Calculated properties

crystal  symmetry  system  method  remark  work function Φ [eV]
HfNbMn2  No. 225  (110) face, 4.3 Å film  DFT-r2SCAN  doubtful  4.11
BiSbSeTe2  -  Br dopant on a Te site (next to 3 Bi) in a sheet, 25% Br  DFT-HSE06  doubtful  4.12
MgCuP  No. 189  (10-10) face, 10.9 Å film  DFT-PBEsol  -  3.18
LaPt2ZnSi  P4/nmm  (100) surface, 8.4 Å film  vdW-DF2  -  4.04
1T-cobalt diselenide  -  isolated sheet, 2 layers  r2SCAN+rVV10  -  5.76
HfTiCu  No. 129  (110) face, 10.8 Å film  DFT (LDA)  -  4.12
Sc3Pd2  No. 123  (110) face, 9.2 Å film  vdW-DF3-opt2  -  3.64
TiZrTaSe6  -  Co substituting for Ti in a sheet, 1 in 4  DFT (LDA)  -  5.37